DFT results

[ωB97X-D3(BJ)] gaseous TeH(NiPr2)⁻, doublet, in loosely held pieces, anion of: (diisopropylamido)hydridotellurium: shortest Te-H distance = 1.662 Å, Te-N distance = 4.752 Å